Computed values

AlV<sub>7</sub> in Cmmm was studied in BLYP, where its density of states within about 0.2 eV of the Fermi level equals 1.206 states/eV per atom. Within PBEsol, YPd2Cd in P63/mmc (at 9 GPa) is found to have a lowest optical phonon at the zone centre (negative if imaginary) of 61.25 cm⁻¹. Al<sub>2</sub>Co<sub>3</sub>Fe in P4/mmm was studied in r²SCAN+rVV10, where its volume equals 11.3 Å³/atom. BiSb<sub>3</sub>SeTe<sub>5</sub> in R3m was studied in HSE06+D3(BJ), where its computed smallest direct gap equals 0.433 eV and its hole mass (harmonic mean over directions) equals 0.136 m_e. WZrGe<sub>2</sub>Si<sub>2</sub> in C2/m was studied in PBEsol, where its mean distance from the W site to its 12 nearest neighbours equals 2.805 Å. AlRhPd<sub>2</sub> in P4/mmm was studied in PBEsol, where its lowest optical phonon at the zone centre (negative if imaginary) equals 129.2 cm⁻¹. RuSi in Immm was studied in HSE06, where its volume equals 13.1 Å³/atom. Ca<sub>2</sub>N<sub>2</sub>S in C2/c (+1.6% uniaxial strain along [010]) was studied in SevenNet-l3i5 (machine-learned potential), where its energy relative to the unstrained cell equals 0.486 meV/atom and its uniaxial stress, positive in tension equals 0.560 GPa. Within LDA, Ga2Al3As3Sb2 in Imm2 (+3% biaxial strain in the (001) plane) is found to have a computed band gap of 0.39 eV. SnAuAs in R3m was studied in PBEsol, where its mean electron mass equals 0.06 m_e. Ba2IrO4 in I4/mmm (+3.6% shear strain between [100] and [001]) was studied in r2SCAN (remark: without LO-TO splitting), where its top optical phonon equals 551 cm-1. ilmenite-type ZnGeO<sub>3</sub> in R-3 (+2.4% biaxial strain in the (0001) plane) was studied in PBEsol (remark: without LO-TO splitting), where its top optical phonon equals 649 cm-1. Ga2Al3P2Sb3 in R3m (at 3 GPa) was studied in HSE06, where its computed band gap equals 1.08 eV. TaBa<sub>2</sub>RbO<sub>5</sub> in Immm was studied in r2SCAN (remark: without LO-TO splitting), where its top optical phonon equals 682 cm-1. Within PBEsol, AuLa<sub>2</sub>LiO<sub>2</sub>Se<sub>2</sub> in P-4m2 (+1.6% biaxial strain in the (001) plane) is found to have a lowest optical phonon at the zone centre (negative if imaginary) of 32.64 cm⁻¹. Within r²SCAN+D3(BJ)-ATM, Ag<sub>4</sub>SrBa<sub>3</sub>Se<sub>6</sub> in Cm (remark: doubtful: it includes the strain energy of another functional's geometry) is found to have an energy of mixing from Ba2Ag2Se3 and Sr2Ag2Se3 in the C2/m structure of -7.787 meV/atom.